GaAl2As3 (Cmc21) by HSEsol → calculated VBM–CBM gap 1.9 eV
Sn3Cu4AuLa2 (C222) by DFT (r2SCAN) → unit-cell edge length a 6.346 Å, lattice constant b 6.371 Å, lattice constant c 10.35 Å
AlWO4 (Cmmm), B at the O position (next to 1 Al and 2 W), 12.5% B by DFT (r2SCAN) → unit-cell edge length a 6.330 Å, lattice constant b 6.820 Å, lattice constant c 2.919 Å, doped-site bond distance d_avg, averaged over the 3 nearest neighbours 2.082 Å, ΔV_atom/V_atom 6.106 %
Zn2IrSr (R3m), Ba at the Sr position, 1 in 8 by DFT (PBEsol) (remark: doubtful) → average DOS within approximately ±0.4 eV of the Fermi level 0.457 states/eV per atom